Computed values

N_O near the Al<sub>2</sub>O<sub>3</sub>/Al<sub>0.25</sub>Ga<sub>0.75</sub>N(0001) interface, 4.7 Å deep in a-Al<sub>2</sub>O<sub>3</sub> on Ga-face Al<sub>0.25</sub>Ga<sub>0.75</sub>N (0001), interface 1, 3 Al neighbours by HSE06 (remark: one site in one model; shallow levels aren't counted; includes a wider rearrangement of the stack) -> stable charge with the Fermi level at the VBM of Al0.25Ga0.75N 2 e, stable charge with the Fermi level at the CBM of Al0.25Ga0.75N -1 e
interstitial H near Si<sub>3</sub>N<sub>4</sub> on polar Al<sub>0.25</sub>Ga<sub>0.75</sub>N faces, a-Si<sub>3</sub>N<sub>4</sub> on N-face Al<sub>0.25</sub>Ga<sub>0.75</sub>N(000-1), interface 2, 0.1 Å into the Si<sub>3</sub>N<sub>4</sub>, q = +1: bonded to 1 N, q = -1: bonded to 1 Si by HSE06 (remark: one site in one model; shallow levels aren't counted) -> stable charge with the Fermi level at the VBM of Al0.25Ga0.75N 1 e, stable charge with the Fermi level at the CBM of Al0.25Ga0.75N -1 e
a Ga dangling bond (backed by three N) with added O near the interface of SiO2 on the polar faces of Al0.25Ga0.75N, 0.6 Å into the Al0.25Ga0.75N from interface 1, the metal face, (0001), of Al0.25Ga0.75N against SiO2 by HISS (remark: one site in one model; shallow levels aren't counted; a lower structure may be missing; the passivant also bonds to other atoms; the passivant doesn't stay bonded at the defect; the defect moves or rebonds away from this site) -> stable charge with the Fermi level at the VBM of Al0.25Ga0.75N 1 e, stable charge with the Fermi level at the CBM of Al0.25Ga0.75N -1 e